Calculated properties

compound & space group & functional & remark & result \\
\hline
tetragonal HfSiO4(101) covered by hexagonal La(0001) & - & r2SCAN+rVV10 with HSE06 band edges & this method failed a lab check: a barrier's change between two metals on one substrate & Schottky barrier height for electrons 2.31 eV; Schottky barrier height for holes 4.98 eV \\
rhombohedral KYS2(10-14) grown on hexagonal WSe2(0001) & - & r2SCAN+rVV10 & - & work of separation 0.320 J/m²; minimum interfacial distance 3.47 Å; interfacial dipole -0.137 eV \\
La3InTe2 & Immm & r2SCAN+rVV10 & - & shear modulus μ 27 GPa; E-modulus 70 GPa \\
orthorhombic LaRh(010) grown on tetragonal ZrAl3(001) & - & r2SCAN+rVV10 & - & work of separation 2.91 J/m²; minimum interfacial distance 2.65 Å; ΔΦ (LaRh relative to ZrAl3) -1.39 eV \\
I4/mcm Mo5Si3(110) on P21/c NdCuS2(001) & - & r2SCAN+rVV10 with HSE06 band edges & this method failed a lab check: a barrier's change between two metals on one substrate; 4f levels left out & Schottky barrier height for electrons 0.720 eV; Schottky barrier height for holes 1.35 eV \\
hexagonal Mg(0001) grown on trigonal SnS2(0001) & - & r2SCAN+rVV10 & this method failed a lab check: work of separation & work of separation 2.89 J/m² \\
tetragonal Sn(100) grown on cubic YPd3(111) & - & r2SCAN+rVV10 & - & work of separation 2.42 J/m²; minimum interfacial distance 2.64 Å; ΔΦ (Sn relative to YPd3) -0.00719 eV \\
In0.3125Al0.6875Sb/In0.3125Ga0.6875Sb heterostructure, (110) orientation, at the in-plane lattice constant of In0.3125Ga0.6875Sb & - & HSE06 with spin–orbit coupling & - & conduction band lineup (In0.3125Ga0.6875Sb measured from In0.3125Al0.6875Sb) -0.742 eV; valence band lineup (In0.3125Al0.6875Sb measured from In0.3125Ga0.6875Sb) -0.273 eV; theoretical band gap of In0.3125Al0.6875Sb 1.30 eV; theoretical band gap of In0.3125Ga0.6875Sb 0.285 eV \\